Simulation summary

crystal	symmetry	functional	result
Al5BiP4	No. 25	r2SCAN+rVV10	net magnetization 0.00 μ_B/atom
NiScAlS4	Cmc21	r2SCAN+rVV10	formation energy per atom -1.36 eV/atom
ZnGaGeN3	Pna21	r2SCAN meta-GGA	crystallographic density Dx 6.09 g cm⁻³; cohesive energy 4.20 eV/atom
Mg2Ga2O3	No. 164	r2SCAN meta-GGA	formation energy per atom -2.14 eV/atom
Be7O4N2	No. 194	r2SCAN+rVV10	modulus of elasticity in shear 173 GPa; elastic modulus (E) 413 GPa
Cs23Ti12O35	No. 8	r2SCAN+U	crystallographic density Dx 4.18 g cm⁻³; decomposition energy (negative if stable) 29 meV/atom
MnPd7Be8	No. 221	r2SCAN meta-GGA	B0 169 GPa
Ba2Fe3IrAs4	No. 129	r2SCAN meta-GGA	modulus of elasticity in shear 32 GPa; elastic modulus (E) 82 GPa